Simulation summary

Compound; Space group; Method; ΔHf [eV/atom]
C1 O3 Sn1; R3m; DFT (r2SCAN); -1.33